First-principles data

Calculations on the initial uptake of SiH2Cl2 with no inhibitor on pristine p(2×2) Ge(100) with tilted dimers versus an amorphous Al2O3 surface with a coverage of 7.2 OH per nm² (partial pressure of the precursor: 10 Pa) with transition-state theory on r2SCAN+rVV10 (no better than guessing on published processes) (remark: this method missed its lab check on sticking probabilities; first steps on ideal surfaces, not a film's selectivity; one patch of a glass that a learned potential made; the limits are for a further step that takes 1 s or no time; the slab has a lower form; this approach missed its lab check on selectivity; uptake on Al2O3 may be too high) yield a lower limit on log10 of the uptake rate on the bare Ge surface normalized to that on Al2O3 at 400 °C of -4.9, a lower limit on log10 of the uptake rate on the bare Ge surface normalized to that on Al2O3 at 500 °C of -6.1, a lower limit on log10 of the uptake rate on the bare Ge surface normalized to that on Al2O3 at 600 °C of -6.9, an upper bound on log10 of the ratio of the uptake rate on bare Ge to that on Al2O3 at 400 °C of -3.2, an upper bound on log10 of the ratio of the uptake rate on bare Ge to that on Al2O3 at 500 °C of -3.2 and an upper bound on log10 of the ratio of the uptake rate on bare Ge to that on Al2O3 at 600 °C of -3.0.